DFT results

Crystal  Space group  System  Method  Remark  E_vac − EF [eV]
Fe2Co5Ni2Si  P4/mmm, tetragonal  (110) face, 6.9 Å thick  BEEF-vdW  -  4.83
B2 LaAg  -  (110) face, 10.6 Å thick  PBEsol  -  2.86
Hf2TiC2  C2/m, monoclinic  (010) face, 9.2 Å thick  r²SCAN+SOC  -  3.67
La3Rh2AgIn3  P-62m, hexagonal  (10-10) face, 19.6 Å thick  r²SCAN+rVV10  -  2.77
Pd3NiZn2  Cmmm, orthorhombic  (010) face, 12.7 Å thick  PBEsol  -  4.88
B2 ScIr  -  (110) face, 6.8 Å thick  HSE06  -  4.31
Ni2Sn3  P63/mmc  (0001) surface, 18.5 Å film  HSE06  -  3.88
NbMoS4  Cm, monoclinic  sheet, 2-layer stack  LDA  -  6.29
Pd2Cu7  P-31m, trigonal  (10-10) face, 7.8 Å thick  HSE06  doubtful  4.25
CrRu3  Imm2, orthorhombic  (100) face, 6.7 Å thick  r²SCAN+rVV10  doubtful: the cells may be in different spin or electronic states, so their differences needn't come from the stated change  4.39
ScAsTe  -  (010) film, about 8 Å thick (on the ordered crystal's own axes), with P for the outermost As  PBEsol  -  4.37
YAuCuSi2  -  (100) film, about 10 Å thick, with Cd for the outermost Au  optB88-vdW  -  4.57